First-principles data

## aluminum, vacancy-mediated manganese diffusion on the aluminum sublattice, path: the lowest for long-range travel
r2SCAN meta-GGA results
barrier height for migration: 1.20 eV

## tantalum carbide (Fm3̄m, No. 225), cobalt diffusion by exchange with a vacancy, substitutional on the C site, paired with V_C
HSE06 on r²SCAN geometries results
remark: not checked against measurements; a hybrid on so coarse a k-mesh is unreliable in a metal; activation energies built on it missed their lab check
barrier to long-range 3D migration: 2.70 eV

## diffusion of the interstitial C along the (211) twin boundary in θ-CuAl2
RPBE results
remark: not checked against measurements
migration barrier along [011̄]: 0.75 eV
migration energy barrier for the in-plane direction perpendicular to [011̄]: 0.75 eV
lowest-direction migration energy relative to bulk: -0.03 eV
migration barrier in the easiest direction minus the bulk's, plus the segregation energy: -0.17 eV

## Ru₂Si (Pnma, No. 62), missing ruthenium atom (VRu)
DFT (PBEsol) results
remark: the same calculation in r2SCAN missed its lab check on diffusion in compounds
Em (∥ a): 1.96 eV
Ea for diffusion ∥ a, including the formation energy, stoichiometric material at 300 °C: 3.61 eV
migration barrier along b: 1.61 eV
Qb (formation plus migration), stoichiometric composition at 300 °C: 3.26 eV
migration barrier along c: 2.01 eV
defect formation energy plus migration barrier along the c axis, stoichiometric crystal at 300 °C: 3.66 eV